Compound; System; Theory; Remark; Result
interstitial O near the interface of amorphous SiO2 on amorphous InGaZnO4; 0.4 Å into the amorphous InGaZnO4 from interface 2, bonded to 1 O + 1 Si at charge +1, bonded to 1 Si + 1 Zn at charge -2; TASK; "one site in one model; one charge is only metastable; the glass itself may hold the carrier; the defect moves or rebonds away from this site; the same calculation in HSE06 missed its lab check"; transition level above valence band of amorphous InGaZnO4 (+1/0) -0.09 eV
O vacancy with added N near the amorphous Al2O3/amorphous InGaZnO4 interface; distance from interface 1 into the amorphous InGaZnO4: 2.4 Å; r2SCAN; "one site in one model; the glass itself may hold the carrier; includes a wider rearrangement of the stack; the same calculation in HSE06 missed its lab check"; transition level above valence band of amorphous InGaZnO4 (+1/-1) 0.91 eV